Computed values

[HSE] barium lanthanum tantalum oxide (Ba2LaTaO6) [R-3], substitutional cerium on the barium site, 12.5% Ce (remark: doubtful): net spin moment of the cell = 2 μB
[MS-PBEl] Ag2ZnI4 [Pmn21], Fe substituting for Zn, 1 in 4 (remark: doubtful: it includes the strain energy of another functional's geometry): substitution energy = 1.0 eV
[GGA-PBEsol] hafnium antimonide (Hf2Sb) [I4/mmm], (001) surface plane, 14.2 Å film: work function = 4.2 eV
[GGA-PBEsol] Ca-Sn compound CaSn2, (10-10)-oriented film, about 12 Å thick, with Ge for the outermost Sn: density of states within about 0.2 eV of the Fermi level = 0.577 states/eV per atom
[HSE] Hf-Ir-Al compound Hf2IrAl3 [P63/mmc], substitutional palladium on the iridium site, 1 in 6: density of states within about 0.4 eV of the Fermi level = 0.582 states/eV per atom
[r²SCAN] Ag2CuSbS4 [I-42m], substitutional chlorine on the sulfur site, 1 in 16: lattice constant a = 5.436 Å, lattice constant c = 12.16 Å, mean distance from the doped site to its 4 nearest neighbours = 2.749 Å, change in volume per atom = 0.302 %
[rVV10] WMo3S2Te6 [Cm], neutral Mo vacancy (site 3 of 3), 24-atom cell, from the pure elements: formation energy = 2.6 eV
[PBEsol+DMFT] copper molybdenum nitride (CuMo7N8) [P3m1], far pair: largest lasting moment of a d shell in the paramagnet = 0.152 μB, largest instantaneous moment of a d shell = 1.682 μB
[GGA-PBEsol] strontium tin selenide (SrSn2Se3) [C2/m], substitutional aluminum on the tin site, 1 in 10: calculated widest gap near the Fermi level = 0.741 eV, calculated gap between filled and empty levels = 0.000 eV
[r²SCAN] chalcopyrite-type ZnGeP2, substitutional rhenium on the germanium site, 1 in 8: net spin moment of the cell = 0.929 μB, largest spin moment on one atom = 0.452 μB
[SevenNet-0 (machine-learned potential)] D011 NiAl3: volume = 15 Å³ per atom
[SCAN+rVV10] Nb-Pd compound NbPd2 [I4/mmm], (110) surface plane, 9.4 Å film: work function = 4.8 eV
[r²SCAN+D3(BJ)] ZrTiSe4 [P2/m], Hf substituting for Zr, 1 in 4: lattice constant a = 6.095 Å, lattice constant b = 3.664 Å, lattice constant c = 6.352 Å, mean distance from the doped site to its 6 nearest neighbours = 2.647 Å, change in volume per atom = -0.132 %
[rev-vdW-DF2] InGa5TeSe5 [Cm]: electron effective mass = 0.08 electron masses
[r²SCAN] (11-20) Ga2Al3As2Sb3 surface [R3m], 8.4 Å film: electron affinity = 4.0 eV
[PET-MAD-S 1.6 (machine-learned potential)] sodium tantalum vanadium telluride (Na9Ta2VTe12) [P3m1]: bulk modulus = 21 GPa
[HSE] MgScNi [Cmcm], (001) surface, 9.4 Å film: density of states within about 0.2 eV of the Fermi level = 0.612 states/eV per atom
[r²SCAN+rVV10] barium magnesium ruthenium oxide (Ba2MgRuO6) [Fm-3m], substitutional zinc on the magnesium site, 1 in 4 (remark: not the ground state): density of states within about 0.4 eV of the Fermi level = 0.331 states/eV per atom, spin polarisation near the Fermi level = 96.33 %, net spin moment of the cell = 8 μB, largest spin moment on one atom = 1.183 μB
[r²SCAN] ZrCoGe [Pnma], (010) surface, 7.8 Å film: density of states within about 0.2 eV of the Fermi level = 0.773 states/eV per atom
[HSE] Ti3CN2 [P21/m], substitutional germanium on the carbon site, 1 in 4: substitution energy = 5.2 eV
[r²SCAN+rVV10] enargite-type Cu3PSe4, substitutional manganese on the copper site (site 2 of 2), 1 in 12 (remark: doubtful: it includes the strain energy of another functional's geometry): substitution energy = -0.3 eV
[r²SCAN] Cr-Fe-Co compound CrFeCo2 [I-4m2], (100) surface plane, 5.2 Å film (remark: doubtful): magnetic moment = 1.8 μB per atom
[GGA-PBEsol] (11-20) Hg3ZnSe2Te2 surface [R3m], 4.4 Å film: ionization energy = 5.3 eV
[r²SCAN] CdO [I4/mcm], (100) surface, 7.6 Å film: electron affinity = 4.5 eV